Simulation summary

[ωB97M-V/SMD//B3LYP-D4 with no outer waters] the aqueous equilibrium [Ag(C2H4NO2)(H2O)3] + C2H4NO2⁻ ⇌ [Ag(C2H4NO2)2]⁻ + 3 H2O, ligand, in any protonation state: glycinate (remark: this method missed its lab check; the method's mean absolute error on like measurements is 9.3 log units): log₁₀ K_bind (25 °C) = 8.7, standard Gibbs free energy of reaction at 25 °C = -49.6 kJ/mol
[ωB97M-V/SMD//B3LYP-D4 with no outer waters] formation of [Co(C3H4N2)3(H2O)3]²⁺ from [Co(C3H4N2)2(H2O)4]²⁺ and C3H4N2 in aqueous solution with release of H2O, ligand, in any protonation state: imidazole (remark: this method missed its lab check; the method's mean absolute error on like measurements is 9.3 log units): log₁₀ K_bind (25 °C) = 1.6, standard Gibbs free energy of reaction at 25 °C = -9.1 kJ/mol
[ωB97M-V/SMD//B3LYP-D4 with no outer waters] reaction [Ti(H2O)6]³⁺ + C4H4O6²⁻ ⇌ [Ti(C4H4O6)(H2O)4]⁺ + 2 H2O in aqueous solution, ligand, in any protonation state: L-tartrate (remark: this method missed its lab check; the method's mean absolute error on like measurements is 9.3 log units): log₁₀ K_bind (25 °C) = 20.4, standard Gibbs free energy of reaction at 25 °C = -116.2 kJ/mol
[ωB97M-V/SMD//B3LYP-D4 with 12 explicit outer waters] displacement of one H2O from [Co(H2O)6]²⁺(aq) by C7H5O2⁻(aq) to form [Co(C7H5O2)(H2O)5]⁺(aq), ligand, in any protonation state: benzoate (remark: this method missed its lab check; the method's mean absolute error on like measurements is 2.5 log units): log₁₀ K_bind (25 °C) = 4.9, standard Gibbs free energy of reaction at 25 °C = -28.2 kJ/mol
[ωB97M-V/SMD//B3LYP-D4 with no outer waters] the aqueous equilibrium [Ce(H2O)8]³⁺ + CH4N2O ⇌ [Ce(CH4N2O)(H2O)7]³⁺ + H2O, ligand, in any protonation state: urea (remark: this method missed its lab check; the method's mean absolute error on like measurements is 9.3 log units): log₁₀ K_bind (25 °C) = 0.8, standard Gibbs free energy of reaction at 25 °C = -4.6 kJ/mol
[r2SCAN-D4/SMD//B3LYP-D4 with no outer waters] formation of [Fe(C3H4N2)3(H2O)3]³⁺ from [Fe(C3H4N2)2(H2O)4]³⁺ and C3H4N2 in water with loss of H2O, ligand, in any protonation state: imidazole (remark: the same calculation in ωB97M-V/SMD missed its lab check; the method's mean absolute error on like measurements is 10.1 log units): log₁₀ K_bind (25 °C) = 5.0
[ωB97M-V/SMD//B3LYP-D4 with no outer waters] [Co(SO4)(H2O)5]⁺ + SO4²⁻ ⇌ [Co(SO4)2(H2O)4]⁻ + H2O (aq), ligand, in any protonation state: sulfate (remark: this method missed its lab check; the method's mean absolute error on like measurements is 9.3 log units): log₁₀ K_bind (25 °C) = 15.3, standard Gibbs free energy of reaction at 25 °C = -87.1 kJ/mol
[r2SCAN-D4/SMD//B3LYP-D4 with 12 explicit outer waters] the aqueous equilibrium [VO(H2O)5]²⁺ + C6H4O2²⁻ ⇌ [VO(C6H4O2)(H2O)3] + 2 H2O, ligand, in any protonation state: catecholate (remark: the same calculation in ωB97M-V/SMD missed its lab check; the method's mean absolute error on like measurements is 2.9 log units; a structure keeps a stray imaginary mode): log₁₀ K_bind (25 °C) = 22.0
[ωB97M-V/SMD//B3LYP-D4 with no outer waters] the aqueous equilibrium [Hg(C3H4N2)(H2O)5]²⁺ + C3H4N2 ⇌ [Hg(C3H4N2)2(H2O)2]²⁺ + 3 H2O, ligand, in any protonation state: pyrazole (remark: this method missed its lab check; the method's mean absolute error on like measurements is 9.3 log units): log₁₀ K_bind (25 °C) = 7.7, standard Gibbs free energy of reaction at 25 °C = -44.2 kJ/mol
[ωB97M-V/SMD//B3LYP-D4 with 12 explicit outer waters plus a DLPNO-CCSD(T) correction found without them] [Sn(C2H4NO2)(H2O)2]⁺(aq) + C2H4NO2⁻(aq) ⇌ [Sn(C2H4NO2)2](aq) + 2 H2O, ligand, in any protonation state: glycinate (remark: the same calculation in ωB97M-V/SMD missed its lab check; the method's mean absolute error on like measurements is 2.3 log units): log₁₀ K_bind (25 °C) = 6.2
[PBE0-D3(BJ)/SMD//B3LYP-D4 with no outer waters] displacement of one H2O from [Y(H3SiO4)(H2O)7]²⁺(aq) by H3SiO4⁻(aq) to form [Y(H3SiO4)2(H2O)6]⁺(aq), ligand, in any protonation state: silicate (remark: the same calculation in ωB97M-V/SMD missed its lab check; the method's mean absolute error on like measurements is 10.0 log units): log₁₀ K_bind (25 °C) = 10.2
[PBE0-D3(BJ)/SMD//B3LYP-D4 with 12 explicit outer waters] [Fe(C2H4NO2)2(H2O)2]⁺(aq) + C2H4NO2⁻(aq) ⇌ [Fe(C2H4NO2)3](aq) + 2 H2O, ligand, in any protonation state: glycinate (remark: the same calculation in ωB97M-V/SMD missed its lab check; the method's mean absolute error on like measurements is 3.3 log units): log₁₀ K_bind (25 °C) = 6.5
[DLPNO-CCSD(T)/CBS//B3LYP-D4 plus ωB97M-V/SMD solvation with no outer waters] aqueous-phase conversion of [Rh(H2O)6]³⁺ to [Rh(SO4)(H2O)5]⁺ by uptake of SO4²⁻ and loss of H2O, ligand, in any protonation state: sulfate (remark: the same calculation in ωB97M-V/SMD missed its lab check; the method's mean absolute error on like measurements is 9.5 log units): log₁₀ K_bind (25 °C) = 23.2
[r2SCAN-D4/SMD//B3LYP-D4 with no outer waters] aqueous-phase reaction of [Ga(H2PO4)2(H2O)4]⁺ with H2PO4⁻ giving [Ga(H2PO4)3(H2O)3] + H2O, ligand, in any protonation state: phosphate (remark: the same calculation in ωB97M-V/SMD missed its lab check; the method's mean absolute error on like measurements is 10.1 log units; a structure keeps a stray imaginary mode): log₁₀ K_bind (25 °C) = 9.8
[PBE0-D3(BJ)/SMD//B3LYP-D4 with 12 explicit outer waters] the aqueous equilibrium [Zn(C2H4NO2)2(H2O)2] + C2H4NO2⁻ ⇌ [Zn(C2H4NO2)3]⁻ + 2 H2O, ligand, in any protonation state: glycinate (remark: the same calculation in ωB97M-V/SMD missed its lab check; the method's mean absolute error on like measurements is 3.3 log units): log₁₀ K_bind (25 °C) = 4.8
[PBE0-D3(BJ)/SMD//B3LYP-D4 with no outer waters] aqueous complexation reaction [V(H2O)6]³⁺ + C5H7O2⁻ = [V(C5H7O2)(H2O)4]²⁺ + 2 H2O, ligand, in any protonation state: acetylacetonate (remark: the same calculation in ωB97M-V/SMD missed its lab check; the method's mean absolute error on like measurements is 10.0 log units): log₁₀ K_bind (25 °C) = 27.2
[PBE0-D3(BJ)/SMD//B3LYP-D4 with no outer waters] [Cr(C2O4)(H2O)4]⁺(aq) + C2O4²⁻(aq) ⇌ [Cr(C2O4)2(H2O)2]⁻(aq) + 2 H2O, ligand, in any protonation state: oxalate (remark: the same calculation in ωB97M-V/SMD missed its lab check; the method's mean absolute error on like measurements is 10.0 log units; a structure keeps a stray imaginary mode): log₁₀ K_bind (25 °C) = 20.6